Calculated properties

Task: estimate the r²SCAN+D3(BJ)+SOC result for Cd2HgZnTeSe2S [Pm].
Answer: mixing energy relative to Cd2HgZnSe3S and Cd2HgZnTe3S in the Pmm2 structure 8.833 meV/atom